## β-ZrF4(100) plus one ZrF4 formula unit, ligand transfer F* + HCl → Cl* + HF, which hands Cl to the added Zr atom (originally bonded to 6 F), 1.54 nm² surface cell
r2SCAN+rVV10 results
remark: the saddle may be that of another motion
Bader charge of the reacting F atom at the transition state: -0.70 e
Bader charge of the reacting H atom at the transition state: 0.52 e
Bader charge of the reacting Cl atom at the transition state: -0.47 e

## tin on the indium site with added hydrogen near the interface of a-HfO2 on a-In3GaZn2O8, depth in a-In3GaZn2O8 = 1.5 Å, relative to interface 1
HSE06 results
remark: one site in one model; not checked against measurements
passivation reaction energy (negative if exothermic) exchanging atoms with H2 molecules (Fermi level at mid-gap of amorphous In3GaZn2O8): -1.74 eV